Simulation summary

Within r²SCAN, Ba3Sr6Ca intermetallic [P2_1/m] is found to have a volume per atom of 57.9 A^3/atom.
Within HSE06, Y6Ge3TeS2 [C2/m] is found to have a theoretical E_gap with SO coupling of 0.00 eV.
Within r2SCAN+rVV10, TlNbO3 (thallium niobium oxide) [R-3] is found to have an in-plane (ab) electron effective mass of 0.86 m_0 and an electron effective mass along the c axis of 5.3 m_0.
MgIrGa2 intermetallic [Cmcm] was studied in r²SCAN, where its bulk modulus B0 equals 105 GPa.
Y4Ni3Zn [Pmm2] was studied in r²SCAN (remark: metallic, and in good metals electrons carry most of the heat), where its B/G ratio equals 3.42, its longitudinal sound velocity equals 4.18 km s⁻¹, its shear wave velocity equals 1.92 km s⁻¹, its Debye sound velocity vD equals 2.16 km s⁻¹, its TD equals 234 K and its κ_min equals 0.59 W/mK.
HfTa3Cr8 [P3m1] was studied in r²SCAN (remark: metallic, and in good metals electrons carry most of the heat), where its B/G ratio equals 3.03, its longitudinal sound velocity equals 5.58 km s⁻¹, its shear wave velocity equals 2.67 km s⁻¹, its Debye sound velocity vD equals 3.00 km s⁻¹, its TD equals 372 K and its κ_min equals 1.1 W/mK.
Ce6PaO12 (cerium protactinium oxide) [R-3] was studied in r2SCAN+U, where its μ0M equals 0.19 T and its spin polarisation at the Fermi level equals 100 %.
CaYAg2 intermetallic [P4/mmm] was studied in r²SCAN, where its resistivity × MFP, worst axis equals 10.8 ×10⁻¹⁶ Ω m².
Y4Sb2AsTe [P2/m] was studied in r2SCAN+rVV10, where its elastic constant C46 equals 21.2 GPa.
Ba6RhAu2 intermetallic [P2_1/c] was studied in r²SCAN, where its ΔEf equals -0.47 eV atom⁻¹.
Within r2SCAN+rVV10, RbTlS4 (rubidium thallium sulfide) [P1] is found to have a CBM effective mass of 0.84 m_0.
Within r²SCAN, La2Pd4InAl intermetallic [P-3m1] is found to have an In quadrupolar coupling magnitude of 334 MHz, a highest ν_NQR(In) of 55.6 MHz, an EFG Vzz (Al) of 3.57 ×10²¹ V/m², an EFG asymmetry parameter η at the Al site of 0.00, an Al quadrupolar coupling magnitude of 12.6 MHz and a highest ν_NQR(Al) of 3.79 MHz.